Calculated properties

With PET-OMat-S (machine-learned potential), we obtain for ordered In₀.₇₅Al₀.₂₅Bi (P-4m2, #115) a G_VRH of 15.26 GPa, a Young's modulus (Voigt–Reuss–Hill average) of 39.57 GPa, an elastic stiffness c11 of 56.58 GPa, an elastic stiffness c12 of 15.14 GPa, an elastic stiffness c13 of 25.45 GPa and an elastic stiffness c33 of 46.44 GPa.
With MACE-MPA-0 (machine-learned potential), we obtain for HfMnRu₂ (P4/mmm, #123) a G_VRH of 111.0 GPa, a Young's modulus (Voigt–Reuss–Hill average) of 281.8 GPa, an elastic stiffness c11 of 337.1 GPa, an elastic stiffness c12 of 124.8 GPa, an elastic stiffness c13 of 141.4 GPa and an elastic stiffness c33 of 342.7 GPa.
Calculations on YNi2GeAs (I4mm) with PET-OMat-S (machine-learned potential) yield a G_VRH of 47.25 GPa, a Young's modulus (Voigt–Reuss–Hill average) of 124.6 GPa, an elastic stiffness c11 of 183.5 GPa, an elastic stiffness c12 of 56.33 GPa, an elastic stiffness c13 of 94.38 GPa and an elastic stiffness c33 of 176.1 GPa.
Calculations on Na₂Mg₂SbAs (P4/nmm, #129) (2/2 SL) with HSE06 yield a G_VRH of 19.16 GPa, a Young's modulus (Voigt–Reuss–Hill average) of 48.05 GPa, an elastic stiffness c11 of 73.14 GPa, an elastic stiffness c12 of 5.87 GPa, an elastic stiffness c13 of 18.68 GPa and an elastic stiffness c33 of 60.12 GPa.
Calculations on YCuP (P-6m2) with SevenNet-0 (machine-learned potential) yield a G_VRH of 29.86 GPa, a Young's modulus (Voigt–Reuss–Hill average) of 79.48 GPa, an elastic stiffness c11 of 132.5 GPa, an elastic stiffness c12 of 59.93 GPa, an elastic stiffness c13 of 52.45 GPa and an elastic stiffness c33 of 113.2 GPa.
With SevenNet-l3i5 (machine-learned potential), we obtain for Co₂Al₃ (P-3m1, #164) a G_VRH of 72.76 GPa, a Young's modulus (Voigt–Reuss–Hill average) of 188.7 GPa, an elastic stiffness c11 of 247.1 GPa, an elastic stiffness c12 of 113.5 GPa, an elastic stiffness c13 of 97.96 GPa and an elastic stiffness c33 of 278.4 GPa.
Calculations on Zn₆HgSe₃Te₄ (R3m, #160) with MACE-MPA-0 (machine-learned potential) yield a G_VRH of 19.17 GPa, a Young's modulus (Voigt–Reuss–Hill average) of 50.50 GPa, an elastic stiffness c11 of 75.47 GPa, an elastic stiffness c12 of 32.85 GPa, an elastic stiffness c13 of 27.69 GPa and an elastic stiffness c33 of 87.62 GPa.
Calculations on ordered Ba₀.₅Ca₀.₅As (P-6m2, #187) with PBEsol yield a G_VRH of 24.58 GPa, a Young's modulus (Voigt–Reuss–Hill average) of 61.98 GPa, an elastic stiffness c11 of 74.63 GPa, an elastic stiffness c12 of 33.98 GPa, an elastic stiffness c13 of 24.51 GPa and an elastic stiffness c33 of 73.84 GPa.
Calculations on ordered Zn₀.₅Hg₀.₅S (P3m1, #156) with Stillinger-Weber (force field) yield a G_VRH of 27.91 GPa, a Young's modulus (Voigt–Reuss–Hill average) of 75.51 GPa, an elastic stiffness c11 of 129.4 GPa, an elastic stiffness c12 of 66.75 GPa, an elastic stiffness c13 of 62.38 GPa and an elastic stiffness c33 of 127.5 GPa.
With PBEsol, we obtain for AgTlSSe (I2₁2₁2₁, #24) a G_VRH of 13.57 GPa, a Young's modulus (Voigt–Reuss–Hill average) of 37.48 GPa, a Poisson's ratio (Hill) of 0.381, a longitudinal sound speed in the polycrystalline material of 3.267 km/s, a polycrystalline transverse sound velocity of 1.431 km/s and a Debye temperature from elastic constants of 161.3 K.
With PET-MAD-S 1.6 (machine-learned potential), we obtain for SrPb4Se5 (Immm) a G_VRH of 24.97 GPa, a Young's modulus (Voigt–Reuss–Hill average) of 63.95 GPa, a Poisson's ratio (Hill) of 0.280, a longitudinal sound speed in the polycrystalline material of 3.346 km/s, a polycrystalline transverse sound velocity of 1.849 km/s and a Debye temperature from elastic constants of 197.8 K.
Calculations on PbSi₄C₅ (I-4, #82) with PET-OMAD-S+D3(BJ) (machine-learned potential) yield a G_VRH of 142.0 GPa, a Young's modulus (Voigt–Reuss–Hill average) of 343.3 GPa, an elastic stiffness c11 of 349.9 GPa, an elastic stiffness c12 of 105.8 GPa, an elastic stiffness c13 of 133.2 GPa and an elastic stiffness c33 of 323.0 GPa.
With LDA, we obtain for LuTaO4 (I-4m2) (remark: doubtful: the cell is unstable against strain in DFT) a G_VRH of 42.13 GPa, a Young's modulus (Voigt–Reuss–Hill average) of 117.5 GPa, an elastic stiffness c11 of 385.3 GPa, an elastic stiffness c12 of 107.2 GPa, an elastic stiffness c13 of 136.9 GPa and an elastic stiffness c33 of 205.8 GPa.
Calculations on Nb4VN5 (Amm2) with MACE-MPA-0 (machine-learned potential) yield a G_VRH of 150.2 GPa, a Young's modulus (Voigt–Reuss–Hill average) of 394.9 GPa, a Poisson's ratio (Hill) of 0.314, a longitudinal sound speed in the polycrystalline material of 8.473 km/s, a polycrystalline transverse sound velocity of 4.409 km/s and a Debye temperature from elastic constants of 669.0 K.
Calculations on InAlSe₃ (C2/m, #12) with SevenNet-l3i5+D3(BJ) (machine-learned potential) yield a G_VRH of 10.90 GPa, a Young's modulus (Voigt–Reuss–Hill average) of 28.47 GPa and a Poisson's ratio (Hill) of 0.306.
Calculations on ScZrAl (P4/nmm, #129) with SevenNet-l3i5 (machine-learned potential) yield a G_VRH of 18.99 GPa, a Young's modulus (Voigt–Reuss–Hill average) of 52.55 GPa, an elastic stiffness c11 of 112.5 GPa, an elastic stiffness c12 of 58.70 GPa, an elastic stiffness c13 of 70.80 GPa and an elastic stiffness c33 of 72.62 GPa.
Calculations on TaMoW2 (P2/m) with SevenNet-0 (machine-learned potential) yield a G_VRH of 44.14 GPa, a Young's modulus (Voigt–Reuss–Hill average) of 125.4 GPa, a Poisson's ratio (Hill) of 0.420, a longitudinal sound speed in the polycrystalline material of 4.460 km/s, a polycrystalline transverse sound velocity of 1.655 km/s and a Debye temperature from elastic constants of 219.2 K.
Calculations on MgLaScCd (F-43m, #216) with SevenNet-0 (machine-learned potential) yield a G_VRH of 12.67 GPa, a Young's modulus (Voigt–Reuss–Hill average) of 35.01 GPa, an elastic stiffness c11 of 57.65 GPa, an elastic stiffness c12 of 44.80 GPa, an elastic stiffness c44 of 19.92 GPa and a Poisson's ratio (Hill) of 0.381.
Calculations on ZnCdHg₃STe₄ (Cm, #8) with Stillinger-Weber (force field) yield a G_VRH of 17.64 GPa, a Young's modulus (Voigt–Reuss–Hill average) of 47.14 GPa, a max. Γ phonon freq. (computed cell) of 331.8 cm^-1, an excess enthalpy over a mechanical mixture of Cm Cd₂Hg₃STe₄ and Cm Zn₂Hg₃STe₄ of 0.787 meV atom⁻¹, a Poisson's ratio (Hill) of 0.336 and a longitudinal sound speed in the polycrystalline material of 3.161 km/s.
Calculations on YScV2O8 (I-4m2) with PBEsol yield a G_VRH of 52.08 GPa, a Young's modulus (Voigt–Reuss–Hill average) of 139.7 GPa, a max. Γ phonon freq. (computed cell) of 924.9 cm^-1, an excess enthalpy over a mechanical mixture of I41/amd YVO₄ and I41/amd ScVO₄ of 14.59 meV atom⁻¹, a Poisson's ratio (Hill) of 0.341 and a longitudinal sound speed in the polycrystalline material of 7.294 km/s.
Calculations on LaIr₃Pt₂ (P6/mmm, #191) with MACE-MPA-0 (machine-learned potential) yield a G_VRH of 88.17 GPa, a Young's modulus (Voigt–Reuss–Hill average) of 231.8 GPa, an elastic stiffness c11 of 303.4 GPa, an elastic stiffness c12 of 155.7 GPa, an elastic stiffness c13 of 141.5 GPa and an elastic stiffness c33 of 402.6 GPa.
With PET-MAD-S 1.6 (machine-learned potential), we obtain for KGeH₃ (P2₁/m, #11) a G_VRH of 7.16 GPa, a Young's modulus (Voigt–Reuss–Hill average) of 17.53 GPa, a Poisson's ratio (Hill) of 0.223, a longitudinal sound speed in the polycrystalline material of 3.027 km/s, a polycrystalline transverse sound velocity of 1.807 km/s and a Debye temperature from elastic constants of 229.9 K.
With PBEsol, we obtain for TiAuAl (F-43m, #216) a G_VRH of 58.47 GPa, a Young's modulus (Voigt–Reuss–Hill average) of 152.6 GPa, an elastic stiffness c11 of 185.9 GPa, an elastic stiffness c12 of 102.7 GPa and an elastic stiffness c44 of 73.44 GPa.
With MACE-MPA-0 (machine-learned potential), we obtain for TaVGa (Imma) a G_VRH of 82.71 GPa, a Young's modulus (Voigt–Reuss–Hill average) of 213.9 GPa, a Poisson's ratio (Hill) of 0.293, a longitudinal sound speed in the polycrystalline material of 5.089 km/s, a polycrystalline transverse sound velocity of 2.755 km/s and a Debye temperature from elastic constants of 368.5 K.